Computed values

GGA-PBEsol run on NaN₃ (sodium azide) (space group No. 140) finished: calculated lowest direct bandgap = 3.644 eV